DFT results

| Crystal | Symmetry | Theory | Heat of formation [eV per atom] |
|---|---|---|---|
| Cu2HgI5 | P1, triclinic | r2SCAN+rVV10 | -0.18 |
| Rb3Dy2HoS6 | C2/m, monoclinic | r2SCAN+rVV10 | -2.18 |
| AgAsO2 | C2, monoclinic | r2SCAN | -0.89 |
| Ca2Au2Sn | Immm | r2SCAN | -0.80 |
| C22H10Cl4N2 | P-1 | r2SCAN+rVV10 | 0.06 |
| FePdSb4 | P2/m, monoclinic | r2SCAN | -0.14 |
| C15H10ClNOS2 | P-1, triclinic | r2SCAN+rVV10 | -0.05 |
| La3Ni7Rh2 | R-3m, rhombohedral | r2SCAN | -0.30 |
| MnAsO2At | P21/m, monoclinic | r2SCAN | -1.11 |
| Eu5Sn3S12 | Pmc21, orthorhombic | r2SCAN | -1.54 |
| ScZrAu | Pnma, orthorhombic | r2SCAN | -0.54 |
| Ba8Sb5Br | I-4, tetragonal | r2SCAN+rVV10 | -1.48 |
| Mg3RhAg2 | P-3m1 | r2SCAN | -0.31 |
| Ca2Cu2Zn15 | R-3m, rhombohedral | r2SCAN | -0.19 |
| Ca2PtIn | Amm2 | r2SCAN | -0.72 |
| Sc2MgZrRh4 | R-3m, rhombohedral | r2SCAN | -0.95 |